DFT results

short-circuited TiN(111)/Pca2_1-HfO$_{2}$(001)/TiN(111) heterostructure with each electrode terminated by its Ti plane, 8 cation planes thick, rock-salt TiN strained to fit the film, abrupt single-domain model, polarization counted from cubic fluorite, with 1/2 O removed and 1/2 N added for each outermost cation at its top interface
functional: PBEsol on r2SCAN+rVV10 geometries
remark: not checked against measurements; a band edge is near the Fermi level in r2SCAN+rVV10, so carriers may spill into the film; electrons in the film probably pin an interface's barrier
difference in electron barrier height averaged over both contacts (upward minus downward polarisation): -0.67 eV